Calculated properties

- S1 Se1 Zr1, two-dimensional structure: revPBE theoretical minimum direct energy gap 0.732 eV
- Mo1 N2 V1 [P4/mmm], using the NbVN₂ cell parameters: WC net spin moment 0.1 Bohr magnetons per atom
- In1 Sb3 Se2 Te4, two-dimensional structure, uniaxially strained in-plane by +0.75%, normal to a shortest lattice vector: PBE strain energy E_s 0.244 meV/atom, uniaxial membrane stress (negative in compression) 0.347 N/m
- Ge4 Se1 Sn1 Te4 [Cm]: HSE06 theoretical minimum direct energy gap 0.881 eV
- MgCdW2O8 [P2], +1.2% uniaxial strain along [001]: PBE strain energy E_s 0.917 meV/atom, stress along the uniaxial loading direction (positive for tension) 2.069 GPa
- Ba1 Si1 [Cmcm], (001) biaxial strain, ε_∥ = +3%, ε_⊥ = 0: PBE electronic DOS in a window of about ±0.2 eV centered on the Fermi energy 0.354 states/eV per atom, strain energy E_s 14.10 meV/atom, average in-plane stress (tensile positive) 2.209 GPa
- B2 Fe5 P1 [I4/mcm], under biaxial strain of +4.5% in the (001) plane: PBEsol lattice strain Δd/d_0 of the (001) planes -5.007 %
- WC-type TaC [P-6m2]: TPSS electronic DOS in a window of about ±0.2 eV centered on the Fermi energy 0.847 states/eV per atom, average v_F 3.631 10⁵ m/s